## low-density non-crystalline InGaZnO4 (mass density 5.24 g/cm³), O atom (bonded to 2 Ga and 1 Zn; 2.81 Å from the defect) at an O vacancy holding one H (charge -1; as H on metal; the missing O was bonded to 2 Ga and 1 Zn; nearest metals Ga at 2.0 Å, Ga at 2.2 Å, In at 2.6 Å, Zn at 2.6 Å and Ga at 3.3 Å)
r²SCAN results
remark: such values missed their lab check; a learned potential made the glass; it may ionize in a larger cell; metals trap two of the electrons, and in HSE06 such forms are almost never as stable as charge +1
¹⁷O C_Q: 5.57 MHz
EFG tensor asymmetry: 0.47